Computed values

Compound & System & Theory & E(lowest unoccupied d) − E$_{CBM}$ (G₀W₀/HSE06) [eV] \\
\hline
rutile-type cobalt(II) fluoride & - & spin-polarised G0W0@HSE06 & 0.82 \\
rutile-type manganese(II) fluoride & start: HSE06 & spin-polarised G0W0@HSE06 & 2.71 \\